DFT results

MgAuO2 (space group P-1) was studied in r2SCAN, where its nearest neighbours (Au–O) equals 2.01 Å and its nearest neighbours (Mg–O) equals 2.04 Å.
Within r2SCAN+rVV10, Sc6Bi5Te (space group C2/m) is found to have a states at the Fermi level of 0.26 per eV per atom.
Within r2SCAN, CaCuO2 (space group No. 123) is found to have an electron mass (in the ab plane) of 0.55 m_e and an electron mass (along c) of 3.8 m_e.
Within r2SCAN, Ta4CoCu (space group No. 124) is found to have a permittivity at 633 nm (ε1) of 0.46 and a permittivity at 633 nm (ε2) of 23.
Zr5NiSb3 (space group No. 193) was studied in r2SCAN, where its plasma frequency equals 3.09 eV, its rms Fermi velocity equals 3.23 ×10⁵ m/s, its resistivity times mean free path equals 18.6 ×10⁻¹⁶ Ω m², its lowest plasma frequency equals 2.21 eV, its highest plasma frequency equals 4.34 eV and its resistivity times mean free path along best axis equals 9.99 ×10⁻¹⁶ Ω m².
Within r2SCAN, Mg4PdPt2 (space group No. 166) is found to have a colour CIELAB (L*) of 85, a colour CIELAB (a*) of 1, a colour CIELAB (b*) of 2 and a colour CIELAB (C*) of 3.
NaBiCoCl6 (space group P-31c) was studied in r2SCAN+U+rVV10 shifted to the HSE06 gap, where its onset of direct absorption at 1 per μm equals 4.10 eV, its calculated onset above band gap equals 0.01 eV, its onset of direct absorption at 10 per μm equals 5.32 eV, its direct absorption at 589 nm equals 0.00 per μm and its efficiency of an ideal solar cell 0.5 μm thick by direct absorption equals 0.0 %.
LaMgSn2 (space group I-42m) was studied in r2SCAN, where its field gradient Vzz (Mg) equals 0.88 ×10²¹ V/m², its field gradient's asymmetry (Mg) equals 0.23, its quadrupole coupling size (Mg) equals 4.22 MHz and its highest NQR line (Mg) equals 1.25 MHz.
Within r2SCAN, SrAlVO5 (space group C2/c) is found to have a formation energy of -3.05 eV/atom.
Within r2SCAN+rVV10, BPN3H9 (space group No. 14) is found to have a field gradient Vzz (B) of 0.66 ×10²¹ V/m², a field gradient's asymmetry (B) of 0.31, a quadrupole coupling size (B) of 0.645 MHz, a highest NQR line (B) of 0.328 MHz, a field gradient Vzz (P) of -9.33 ×10²¹ V/m² and a field gradient's asymmetry (P) of 0.07.
Ba2TiVO6 (space group I4/mmm) was studied in r2SCAN+U, where its electron mass (in the ab plane) equals 1.3 m_e and its electron mass (along c) equals 0.62 m_e.
HfCrGe (space group No. 62) was studied in r2SCAN, where its states at the Fermi level equals 0.55 per eV per atom.
La2Ni3ZnAs4 (space group No. 115) was studied in r2SCAN, where its plasma frequency equals 3.00 eV, its rms Fermi velocity equals 3.83 ×10⁵ m/s, its resistivity times mean free path equals 23.3 ×10⁻¹⁶ Ω m², its lowest plasma frequency equals 2.41 eV, its highest plasma frequency equals 3.26 eV and its resistivity times mean free path along best axis equals 20.3 ×10⁻¹⁶ Ω m².
Within r2SCAN, Ti3MnCo2 (space group P4/mmm) is found to have a unscreened plasma energy of free electrons of 4.15 eV, a least unscreened plasma energy over polarisations of 4.00 eV, a lowest plasmon of 15.96 eV, a sunlight absorbed by an opaque piece of 45 %, a daylight through a 10 nm film of 15 % and a width of hyperbolic range of 0.00 eV.
La3ScO (space group No. 221) was studied in r2SCAN+rVV10, where its permittivity at 633 nm (ε1) equals -15 and its permittivity at 633 nm (ε2) equals 21.
Within r2SCAN+U+rVV10, TlCuMnCl6 (space group C2) is found to have an energy above hull of 81 meV/atom, a density of 3.77 g/cm³ and a formation energy with spin-orbit coupling of -1.024 eV/atom.
Ba3Cu4Si2 (space group No. 12) was studied in r2SCAN, where its states at the Fermi level equals 0.42 per eV per atom.
Within r2SCAN+U+rVV10, TlCaVBr6 (space group No. 15) is found to have a magnetisation of 0.079 T.
Within r2SCAN, NbS (space group P-6m2) is found to have a mean Bader basin volume (Nb) of 13.9 Å³ and a mean Bader basin volume (S) of 17.3 Å³.
Within r2SCAN, CrFeAl12 (space group No. 38) is found to have a volume of 15.1 Å³/atom.
MoF3 (space group No. 167) was studied in r2SCAN+U, where its electron density of states mass equals 7.4 m_e, its effective density of conduction states at 300 K equals 5.1e+20 per cm³, its distance to the next conduction band of its spin equals 0.00 eV, its hole mass equals 16 m_e, its hole density of states mass equals 18 m_e and its effective density of valence states at 300 K equals 1.9e+21 per cm³.
Within r2SCAN+rVV10, Cs2PuI6 (space group No. 225) is found to have a volume of 45.3 Å³/atom.
BaCeCuTeS2 (space group No. 63) was studied in r2SCAN+rVV10 shifted to the HSE06 gap, where its refractive index at long wavelengths equals 2.39, its electronic permittivity equals 5.70, its refractive index at 589 nm equals 2.53, its birefringence at long wavelengths equals 0.099, its birefringence at 589 nm equals 0.127 and its onset of direct absorption at 1 per μm equals 2.83 eV.
Within r2SCAN+U, K2Cr3Cl2F6 (space group No. 14) is found to have a bulk over shear modulus of 2.36, a longitudinal sound speed of 4.52 km/s, a transverse sound speed of 2.35 km/s, a mean sound speed of 2.63 km/s, a Debye temperature of 301 K and a minimum lattice thermal conductivity of 0.76 W/(m K).